DFT results

r²SCAN predicts that hydrogen interstitial (H_i) in amorphous In-Zn oxide with In:Zn = 1:5 (q = -1, hydroxyl site: O coordinated by Zn (2.00 Å), Zn (2.01 Å), Zn (2.02 Å), next O 1.52 Å away from H) (remark: a learned potential made the glass; this method's wavenumbers just missed their lab check) has a harmonic O-H stretch wavenumber of 2602 cm-1, a O-H bond length of 1.021 Å and a Bader charge of H of 0.62 e. a mean-field microkinetic model on optB88-vdW//rev-vdW-DF2 (worse than guessing on published processes) predicts that the three-pulse thermal ALD process for CoAl with Co2(CO)8 first, AlI3 second and H2 third on Al- and Co-co-terminated CoAl(110) (doses: 10 Pa for 2 s then 100 Pa for 10 s then 100 Pa for 10 s, with 5 s purges) (remark: this model missed its lab check; growth from the precursor alone may be false; the model has no sink for the precursor's carbon, so any that stays limits growth; unlimited, CVD-like growth from an endless supply of gas, off the film's composition, with solid C favoured) has a net Al growth per cycle (400 °C) of 3.0 atoms/nm² and a net Co growth per cycle (400 °C) of 160000 atoms/nm². B2GP-PLYP-D3(BJ)//ωB97X-D3(BJ) predicts that the gas-phase ion-pair formation e⁻ + CH2=CHCN → C2H3⁺ + CN⁻ + e⁻ (parent molecule: acrylonitrile) (remark: not checked against measurements) has a thermochemical threshold energy at 0 K of 10.40 eV. r²SCAN gives a Ga atom (bonded to 4 O at 1.84 to 1.89 Å) (the higher in coupling of 2 such) in amorphous In-Ga-O with In:Ga = 1:1 (quenched sample no. 4, free of defects) (remark: such values missed their lab check; a learned potential made the glass) a quadrupole coupling C_Q of ⁷¹Ga of 14.2 MHz and a field-gradient asymmetry η of 0.77. r2SCAN + T-matrix and Boltzmann transport predicts that Mg_Ga in 3C-GaP (charge state -1, free-carrier scattering neglected, defect concentration 1 × 10²⁰ cm⁻³) (remark: this method missed its lab check on dopants that give free carriers; the defect's scattering is probably a little low) has a lattice thermal conductivity at 200 K of 85.3 W/(m K), a lattice thermal conductivity at 400 K of 46.2 W/(m K) and a lattice thermal conductivity at 600 K of 31.6 W/(m K). PBEsol (partly with r2SCAN force constants) + T-matrix and Boltzmann transport predicts that B on Si's site in beta-Si3N4 [P63/m] (charge -1, no free-carrier scattering, 1e20 defects/cm³) (remark: the same calculation in r2SCAN missed its lab check on dopants that give free carriers; this method makes the pure crystal's conductivity far too high) has a mean phonon-defect scattering rate from the mass change alone (2 THz) of 0.056 ns⁻¹, a mean phonon-defect scattering rate from the mass change alone (3 THz) of 0.34 ns⁻¹, a mean phonon-defect scattering rate from the mass change alone (4 THz) of 0.77 ns⁻¹, a mean phonon-defect scattering rate from the mass change alone (6 THz) of 4.6 ns⁻¹, a mean phonon-defect scattering rate from the mass change alone (8 THz) of 16 ns⁻¹ and a mean phonon-defect scattering rate from the mass change alone (12 THz) of 25 ns⁻¹. r2SCAN+rVV10 gives 1T-PtSe2 monolayer, free-standing, with one top-side Se point vacancy and one Cs atom (saddle-point geometry for through-sheet diffusion) a height above the sheet's mid-plane of -0.74 Å, a Bader charge of Cs of 0.75 e, a Hirshfeld moment of Cs of 0.03 μB, a net spin moment of 1 μB, a shortest Cs-Pt distance of 3.02 Å and a shortest Cs-Se distance of 3.12 Å. r2SCAN+rVV10 predicts that a surface Si atom (bonded to 4 O, and to O of the adsorbate; 0.8 Å below the adsorbate-free surface's top heavy atom) beside intact adsorbed Hf(MeCp)2Me(OMe) on dried non-crystalline SiO2 with strained, surface-exposed Si and free OH at an areal density of 1.4 nm⁻² (0.69 nm⁻² coverage) (remark: one small patch, and a learned potential made the glass; the surface is metastable, as it has a lower form) has a shortest bond length Si-O of 1.67 Å, a longest bond length Si-O of 1.97 Å and a bond length Si-O (to the adsorbate) of 1.70 Å. ωB97X-D3(BJ) gives gaseous PF2Cl (name: chlorodifluorophosphine) a zero-point energy of 0.202 eV. PBEsol (partly with r2SCAN force constants) + T-matrix and Boltzmann transport gives a vacancy on C's site in 4H-SiC [P63mc] (4H polytype, quasi-cubic (k) C site, charge +2, no free-carrier scattering, averaged over directions) (remark: the same calculation in r2SCAN missed its lab check on dopants that give free carriers; the defect's scattering is probably a little low; from a small supercell, whose images affect the defect strongly; a lower structure may have been missed; this charge state may not be the stable one) a threshold defect concentration (lowering the lattice thermal conductivity at 300 K by 10%) of 2.4e+18 cm⁻³ and a threshold defect concentration (lowering the lattice thermal conductivity at 300 K by 50%) of 5.1e+19 cm⁻³. rev-vdW-DF2 predicts that adsorbed WO(CH3)F3 on W(110) (remark: some starts fell apart, so it may be short-lived) has a net Bader charge on the adsorbate of -1.77 e, a work function change on adsorption (one adsorbate per 1.14 nm²) of -0.02 eV and a highest harmonic wavenumber of the adsorbate of 3040 cm-1. r²SCAN predicts that Al_Ga-O_i in InGaZnO4 [P2/m, monoclinic] (Ga and Zn ordered in rows, charge +2, C1 symmetry, local vibrational mode: the 4th highest of 5, mostly of atoms other than the defect's O and Al) (remark: may lie within the host's longitudinal optical band) has a share of the mode's kinetic energy (on an O 1.82 Å from the defect's Al) of 0.40, a share of the mode's kinetic energy (on a nearby O) of 0.21, a share of the mode's kinetic energy (on an O 1.77 Å from the defect's Al, the higher in share of 2 such) of 0.13, a share of the mode's kinetic energy (on an O 1.77 Å from the defect's Al, the lower in share of 2 such) of 0.12 and a share of the mode's kinetic energy (on the defect's Al) of 0.04. rev-vdW-DF2 gives CH2CH on Ni/Si-terminated NiSi(111) a net Bader charge on the adsorbate of -1.78 e, a work function change on adsorption (one adsorbate per 1.16 nm²) of -0.30 eV and a highest harmonic wavenumber of the adsorbate of 2970 cm-1. ωB97M(2)//PBE0-D3(BJ) predicts that the gas-phase reaction B(OEt)3 + NH3 → B(NH2)(OEt)2 + EtOH (remark: not checked against measurements) has a reaction enthalpy at 298 K of 38.1 kJ/mol. r2SCAN ΔSCF on r2SCAN+rVV10 geometries gives a C atom (bonded to O and Mo; one of 5 alike) of intact adsorbed Mo(CO)6 on monoclinic HfO2(-111) hydroxylated to 2.3 bridged and 2.3 terminal OH groups/nm² (0.76 nm⁻² coverage) (remark: not checked against measurements; a bond of the surface opens) a core-level C 1s binding-energy shift (relative to C bonded to O and Mo in gaseous hexacarbonylmolybdenum) of -1.73 eV, an initial-state part of the C 1s shift (relative to C bonded to O and Mo in gaseous hexacarbonylmolybdenum) of -0.23 eV and a final-state (screening) part of the C 1s shift (relative to C bonded to O and Mo in gaseous hexacarbonylmolybdenum) of -1.50 eV. PBEsol + Boltzmann transport with a constant relaxation time gives BaAu [Pnma, orthorhombic] (relaxed using the r2SCAN functional, b the shortest axis and a the longest) (remark: the same calculation in r2SCAN missed its lab check on Hall coefficients for a constant mean free path; the mean Hall coefficient's sign depends on the scattering that is assumed) an ordinary weak-field Hall coefficient at 295 K (negative if electron-like) (field along a) of 3.02 ×10⁻¹⁰ m³/C, an ordinary weak-field Hall coefficient at 295 K (negative if electron-like) (field along b) of -3.14 ×10⁻¹⁰ m³/C, an ordinary weak-field Hall coefficient at 295 K (negative if electron-like) (field along c) of 10.8 ×10⁻¹⁰ m³/C and an ordinary weak-field Hall coefficient at 295 K (negative if electron-like) (averaged over directions) of 3.56 ×10⁻¹⁰ m³/C.